We ran DFT-PBEsol on RuAl (CsCl-type) Σ9[1-10](221) STGB with Al on Ru sites (boundary loaded with 1.25 solute atoms per nm²) (remark: not checked against measurements) and found that its most-stable-site segregation energy, bulk RuAl same-site reference, negative when bound is -0.91 eV.